According to HSE06 on r2SCAN geometries, a Zn atom (bonded to 5 O at 2.02 to 2.10 Å) in melt-quenched amorphous InGaZnO4 (quench rate 3 K/ps) (defect-free quenched configuration #3) (remark: such values missed their lab check; a learned potential made the glass) has a ⁶⁷Zn quadrupole coupling constant (C_Q) of 14.3 MHz.

At the r²SCAN level, a Zn atom (bonded to 4 O and 1 H; to 4 O without the defect; 1.99 Å from the defect) at interstitial H (charge -1; as H on metal; nearest metals Ga at 1.7 Å, Zn at 2.0 Å, Zn at 2.4 Å, Zn at 2.8 Å and Zn at 3.2 Å) in amorphous In-Ga-Zn oxide (In:Ga:Zn = 2:1:3) (remark: such values missed their lab check; a learned potential made the glass; usually not the lowest form at this charge) shows a ⁶⁷Zn quadrupole coupling constant (C_Q) of 18.8 MHz and an electric-field-gradient (EFG) asymmetry η of 0.54.